The zirconium–aluminum complex (Zr_Hf–Al_Hf) in monoclinic hafnia (P2₁/c) was studied in HSE (remark: the host may rearrange around Al_Hf–Zr_Hf(+1); the host may rearrange around Al_Hf(+1)), where its E_b (Fermi level at the host's own trapped hole's level, positive means attraction) equals 0.02 eV.